Computed values

With HSE06 ΔSCF on r²SCAN geometries, we obtain for a complex of Si-site Ga and Si-site As in α-quartz SiO2 (P3_221) (charge 0, atom: Ga with 4 O at 1.79 to 1.89 Å, part of the defect) (remark: such values missed their lab check, which had only other elements) a Ga 2p core-level binding energy shift relative to substitutional Ga on the Si site in charge state -1 of 1.29 eV.

With r²SCAN ΔSCF, we obtain for an O atom (neighbours Ga at 1.86 Å (which has 4 O), Zn at 1.94 Å (4 O), In at 2.32 Å (6 O), In at 2.40 Å (6 O)) in a-InGaZnO4 (low density, 5.53 g/cc) (defect-free, melt-quenched sample 4) (remark: not checked against measurements; a learned potential made the glass) a ΔBE(O 1s) relative to the O mean in the defect-free film of -0.01 eV.

With rev-vdW-DF2, we obtain for the CH3CH2CH2CH/TiSi2(021) adsorption system (C49 phase, Si outermost layer, axes ordered a < c < b) a shortest interfacial C–Si bond, adsorbate C to surface Si of 1.85 angstrom, a shortest interfacial C–Ti bond, adsorbate C to surface Ti of 2.23 angstrom and a longest carbon-carbon bond length in the adsorbate of 1.54 angstrom.

Calculations on the reaction CH2N* → HCN* + H* on W(110) with optB88-vdW//rev-vdW-DF2 (remark: the same calculation in rev-vdW-DF2 missed its lab check) yield an activation energy from the adsorbed reactant of 0.49 eV.

Calculations on Ir(cyclo[CCH2CH2CHCHCH2CH2CH])(EtCp) adsorbed on Ir(211) with rev-vdW-DF2 yield a shortest Ir-Ir bond length at the adsorbate/surface interface of 2.64 angstrom, a shortest interfacial C–Ir bond, adsorbate C to surface Ir of 2.07 angstrom, a shortest interfacial H–Ir bond, adsorbate H to surface Ir of 1.85 angstrom, a longest carbon-carbon bond length in the adsorbate of 1.55 angstrom, a longest Ir–C bond in the adsorbed species of 2.19 angstrom and a longest C–H bond in the adsorbed species of 1.17 angstrom.

Calculations on indium-doped zinc blende Ga0.75Sc0.25N, 2.08 at.% on the cation sublattice (cell and ions relaxed to zero stress, single Ga35Sc12InN48 SQS cell) with r²SCAN+rVV10 (remark: not checked against measurements) yield an a lattice parameter of 4.593 angstrom.

With r²SCAN, we obtain for Gd on In's site in bixbyite In2O3 (Ia-3) (on the 24d site with 6 O neighbours at a mean 2.19 Å) a d_min(Gd–O), q = 0 of 2.23 angstrom and an off-center distance of the Gd dopant, charge state 0 of 0.01 angstrom.

Calculations on the Mo(C6H6)2/MoSi2(112) adsorption system (tetragonal phase, Si-terminated, 15.7 Si/nm² preadsorbed) (cell cross-section 1.65 nm^2) with r²SCAN+rVV10//rev-vdW-DF2 (remark: the same calculation in rev-vdW-DF2 missed its lab check on clean surfaces; the search may have missed a lower arrangement of the layer; the layer is metastable) yield an adsorption energy (negative values indicate binding) of -1.21 eV and an adsorption energy penalty vs. the clean surface (positive = weaker binding) of -0.07 eV.

With PBEsol, we obtain for orthorhombic Ni3Sn intermetallic (Pmmn) (r²SCAN geometry, a < c < b setting) a ρ₀λ product along a (constant mean free path approximation) of 8.68 ×10⁻¹⁶ Ω m², a (ρ₀λ)_b, constant mean free path of 12.8 ×10⁻¹⁶ Ω m², a c-axis ρ₀λ figure of merit in the constant-mean-free-path approximation of 9.64 ×10⁻¹⁶ Ω m² and a resistivity times electron mean free path (same λ for all states, from the directional mean of the conductivity) of 10.1 ×10⁻¹⁶ Ω m².

Calculations on the second intermediate in the aqueous cleavage of the Ti-O bond of Ti(OH)2F-OTi(OH)3 (a cluster model of TiO2) by F⁻ (3 further explicit waters, etchant at 1 mol/L, a path on which the metal first binds the new group; at this point: with the bond whole and a new group other than water on the metal) with ωB97M-V/SMD//B3LYP-D4 yield a Ti–O(leaving group) Wiberg bond index of 0.43, a central Ti atomic charge (IAO) of 1.51 e and an IAO charge on the leaving O of -0.82 e.

With LC-ωPBE-D3(BJ)/SMD//B3LYP-D4, we obtain for the aqueous cleavage of the Ge-O bond of GeCl(OH)2-OGeH3 (a cluster model of GeO2) by acid hydrolysis with H3O⁺ (3 further explicit waters, etchant at 1 mol/L, associative path) (remark: this method missed its lab check) an activation free energy at 25 °C (largest rise from the reactants or any earlier minimum) of 58.0 kJ/mol and a per-bond log10 TST rate (rate in s⁻¹) for 1 M etchant at T = 25 °C of 2.6.

Calculations on the aqueous cleavage of the Si-N bond of Si(NHSiH3)(NH2)2-NHSiH3 (a cluster model of silicon nitride) by HF with H3O⁺ (3 further explicit waters, etchant at 1 mol/L, its parts already together, associative path) with LC-ωPBE-D3(BJ)/SMD//B3LYP-D4 (remark: this method missed its lab check; the change with temperature is unreliable; probably overstates the barrier, as another protonated group would leave first; ωB97M-V's Si-N barriers are far below those from measured etch rates) yield a log10 of the per-bond transition state theory rate in s⁻¹ at 80 °C with 1 M preformed etchant complex of 5.4.

With HSE06 on r²SCAN geometries, we obtain for an O atom (bonded to 4 In; 3.26 Å from the defect) (the higher in coupling of 2 such) at interstitial H (charge -1; as H on metal; nearest metals In at 1.8 Å, In at 1.9 Å, Ga at 2.8 Å, Ga at 3.0 Å and Ga at 3.7 Å) in a-InGaO (In:Ga = 3:1) (remark: such values missed their lab check; a learned potential made the glass; usually not the lowest form at this charge) a C_Q (e²qQ/h) of ¹⁷O of 2.39 MHz.

Calculations on the reaction CH2CCCHCHCHCO* → CH2CCCHCHCHC* + O* on Rh(211) with r²SCAN+rVV10//rev-vdW-DF2 (remark: not checked against measurements; the slab's lower magnetic state isn't used) yield a ΔE_rxn (species adsorbed separately) of -0.53 eV.

Calculations on one He atom in Al3O3N with an amorphous structure (in the bottleneck ring (5 Al, 1 N, 4 O) of one supercell, centered 0.96 Å from the nearest atom of the undistorted network, nearest contact 2.10 Å (He–Al)) with rev-vdW-DF2 on r²SCAN+rVV10 geometries (remark: not checked against measurements; a learned potential made the glass; bonds of the glass change) yield a percolation barrier for permeation through the glass, measured from the free gas of 1.46 eV and a migration energy E_m (deepest site to the peak of the lowest-barrier path across the glass) of 0.95 eV.

With r²SCAN+rVV10, we obtain for polar orthorhombic (Pca21) ZrO2 with C on 3.12% of the cation sites (zero stress, one Zr31CO64 SQS supercell, coherent switching, oxygen moving across the cation planes, Pbcm pathway) a volume per cation at the transition state of 33.37 Å^3 and a calculated band gap (at the transition state) of 3.79 eV.

Calculations on a complex of H at an interstitial site and Si-site Al in 4H-SiC (4H polytype, charge -1, spin 1/2, on the quasi-cubic site of Si, about Cs symmetry, nucleus: Al with 4 C at 1.97 to 1.99 Å, part of the defect, 2.38 Å from the atom with the most spin) with r²SCAN on HSE06 geometries (remark: this charge is never the stable one) yield a ²⁷Al C_Q of -1.25 MHz and a site spin magnetisation (Voronoi-cell integration) of 0.007 electrons.

Calculations on the gas-phase dissociative electron attachment e⁻ + Sc(SiMe3)Cl2 → ScCl2 + SiMe3⁻ with ωB97M-V//ωB97X-D3(BJ) (remark: not checked against measurements) yield a thermochemical onset at 0 K of 1.35 eV.

With PBEsol, we obtain for Cr at an interstitial site in monoclinic HfO2 (at the global minimum of its migration energy profile) (remark: a rival form or path lies close; not checked against measurements) a relaxation volume for q = +3, E_F at the VBM of 6.0 Å^3 and a relaxation volume in charge state +3 with the Fermi level at the conduction band minimum of 10.5 Å^3.

With HSE06, we obtain for an O vacancy with 2 of its neighboring O swapped for 2 N, near the a-Al2O3/a-InGaZn4O7 interface (a-Al2O3 side of interface 1, d = 0.1 Å) (remark: one site in one model; one charge is only metastable; the defect moves or rebonds away from this site; includes a wider rearrangement of the stack; this method missed its lab check) a (+2/+1) charge transition level above the VBM of amorphous InGaZn4O7 of 2.56 eV.

Calculations on a recoil event initiated on the silicon sublattice of cubic Si (Fd-3m) (one simulation of a primary knock-on atom with 4 bonds to silicon, 0 K cell of 144 atoms, launched with 15.7 eV roughly 3° off [100] and 52° from head-on toward a bonded neighbor, launch line passing 1.9 Å from the silicon atom 1.4 Å ahead) with r²SCAN molecular dynamics (remark: from the last frame, without relaxing) yield a residual Si vacancy count of 0.00, a residual misplaced atom count (interstitial, shifted or anti-site) of 2, a like-atom replacement count of 0.00 and a final PKA displacement of 1.8 angstrom.

With r²SCAN-D4//ωB97X-D3(BJ), we obtain for the gas-phase EI fragmentation pathway ZrH2Cl2 + e⁻ → ZrH2Cl + Cl⁺ + 2e⁻ (remark: not checked against measurements; a structure keeps a stray imaginary mode) a thermochemical onset at 0 K of 18.27 eV.

With scalar-relativistic CCSD(T), we obtain for an isolated pair of neutral Si and Tc atoms (lowest electronic state found, relative to the separate atoms) (remark: not checked against measurements) a pair interaction energy at an interatomic distance of 0.5 Å of 1142.3 eV, a pair interaction energy at an interatomic distance of 0.6 Å of 648.8 eV, a pair interaction energy at an interatomic distance of 0.7 Å of 397.9 eV, a pair interaction energy at an interatomic distance of 0.8 Å of 252.6 eV, a pair interaction energy at an interatomic distance of 0.9 Å of 160.9 eV and a pair interaction energy at an interatomic distance of 1 Å of 101.1 eV.

With harmonic transition-state theory on RPBE//rev-vdW-DF2, we obtain for CH2CH* → CH2* + CH* on Ru(10-15) a log10(k_1/s⁻¹), forward step, T = 200 °C of 3.2, a log10(k_1/s⁻¹), forward step, T = 300 °C of 5.0, a log10(k_1/s⁻¹), forward step, T = 400 °C of 6.2 and a log10 k_b (s⁻¹ per site, unit coverages) at 300 °C of 0.5.

Calculations on the ligand transfer F* + SiCl3(CH3) → Cl* + SiFCl2(CH3), which hands Cl to a top Al atom (originally bonded to 6 F) on six-coordinate site of α-AlF3(01-12) (1.92 nm^2 surface supercell) with r²SCAN+rVV10 (remark: this method missed its lab check on barriers; a higher saddle may lie on the way; the barrier may be largely the molecule's release from another site; the saddle may be that of another motion) yield an activation energy from the adsorbed state of 0.67 eV, a transition-state energy vs. reactants at infinite separation of -0.19 eV, a reverse activation barrier relative to the adsorbed products of 1.27 eV and a largest cumulative energy rise from any state to a later one on the reaction and desorption pathway of 1.29 eV.

Calculations on NaCl-type MgO with 4 Be substituted for Mg per 16 formula units (one quasi-random cell, (001) film clamped to the lattice of NbN, space group P1, pseudocubic axes a ≤ b) with r²SCAN+rVV10 (remark: this method missed its lab check; the rock-salt cell is far from its ideal form; r2SCAN+rVV10 missed a lab check of how strain shifts anatase's soft mode) yield a frequency of the soft mode polarized along a of 102 cm^-1, a soft-mode frequency along the b axis of 102 cm^-1, an ω_soft (E ∥ c) of 176 cm^-1, a ratio of the soft-mode dielectric strength to the ionic permittivity along a of 0.16, a soft-mode fraction of the ionic dielectric constant along b of 0.12 and a Δε_soft/ε_ion along c of 0.15.

Calculations on the transition state of the gas-phase oxidative addition MoHCp(CO)2 + NH3 → MoH2(NH2)Cp(CO)2 (singlet PES) with ωB97X-D3(BJ) yield a r_N–H (breaking bond) of 1.64 angstrom, an order of the breaking nitrogen-hydrogen bond from Mayer analysis of 0.28, an incipient Mo–N bond distance of 2.16 angstrom, a Mayer bond order (MBO) of the Mo–N bond being formed of 0.71, an incipient Mo–H bond distance of 1.71 angstrom and a Mayer bond order (MBO) of the Mo–H bond being formed of 0.56.

Calculations on Si (Fd-3m) doped with 0.781 at.% substitutional Al (3.9×10²⁰ cm⁻³) (periodic dopants in the neutral charge state, lattice vectors of the r2SCAN-relaxed undoped host, spin-orbit effects omitted) with r²SCAN (remark: the same calculation in HSE06 missed its lab check) yield a calculated band gap change of the undoped host at the same hole concentration in a jellium background of 0.008 eV, a m*_h,opt of the undoped host at matched carrier density with jellium compensation of 0.344 mₑ and an unscreened ħω_p (undoped host, same hole concentration in jellium) of 1.25 eV.

With ωB97M(2)//PBE0-D3(BJ), we obtain for the gas-phase reaction Pb(NMe2) → Pb + NMe2 (remark: not checked against measurements; spin-orbit coupling is treated only roughly) an enthalpy of bond dissociation at 298 K of 148.1 kJ/mol.

Calculations on polar orthorhombic (Pca21) Hf0.5Zr0.5O2 with Ce on 6.25% of the cation sites ((001)-oriented film, ε = +2% (biaxial), one Hf15Zr15Ce2O64 special quasirandom structure, monodomain, x1 along the long cell axis, x3 along P referenced to fluorite) with r²SCAN+rVV10 (remark: not checked against measurements) yield a piezoelectric stress coefficient e33 of -2.24 C/m2, a piezoelectric stress coefficient e31 of -2.94 C/m2, a piezoelectric stress coefficient e32 of -2.02 C/m2, a piezoelectric stress coefficient e15 of -0.52 C/m2 and a piezoelectric stress coefficient e24 of 0.49 C/m2.

Calculations on an isolated Ti⁰–Tc⁰ atom pair (energies in the center-of-mass system, collision at zero impact parameter, lowest state found) with scalar-relativistic r²SCAN (remark: not checked against measurements; r2SCAN's free Ti atom has a configuration that isn't the lowest in CCSD(T); r2SCAN's free Tc atom has a configuration that isn't the lowest in CCSD(T)) yield a closest-approach distance at 1 eV of 1.486 angstrom, a closest-approach distance at 3 eV of 1.444 angstrom, a closest-approach distance at 10 eV of 1.346 angstrom, a closest-approach distance at 30 eV of 1.201 angstrom and a closest-approach distance at 100 eV of 0.995 angstrom.

Calculations on a Si dangling orbital (•Si≡Ge2O) in the near-interface region of HfO2/SiO2 on (001)-oriented Si0.75Ge0.25 strained to the Si lattice (0.4 Å into the Si0.75Ge0.25 from interface 4, the lower (001) face of Si0.75Ge0.25 against SiO2, total charge 0, reaction: Si-H + H′2 → Si-H′ + HH′) with HSE06 + transition-state theory with a kT/h prefactor (remark: one path at one site in one model; this method missed its lab check) yield a log10 of the ZPE-corrected reverse rate constant in s⁻¹ at 125 °C of -16.3 and a log10 of the ZPE-corrected reverse rate constant in s⁻¹ at 400 °C of -4.2.